Q: What does HSE06+D3(BJ) give for 4H-stannic sulfide [No. 186] (-1.2% uniaxial strain parallel to [11-20])?
A: The computed E$_g$ (direct) is 2.413 eV.
In the lab, unstrained SnS2 (CdI2 type, P-3m1) shows a smallest direct gap of 2.88 eV (single crystal, forbidden direct transitions, optical absorption).

Task: estimate the PBEsol result for Al$_3$As$_2$N [No. 36].
Answer: low-frequency dielectric constant 13.3

Task: estimate the r2SCAN result for the titanium niobium boride TiNbB$_2$ [No. 6].
Answer: density 6.132 g/cm3, average distance from each atom to its closest neighbor 2.110 Å, average bond length from Nb to its 7 closest atoms 2.418 Å and average bond length from Ti to its 7 closest atoms 2.411 Å

Q: What does SCAN give for ZrSiSb$_2$ [No. 38] (remark: doubtful)?
A: The DOS near E$_F$ (about ±0.2 eV) is 0.111 states/eV per atom.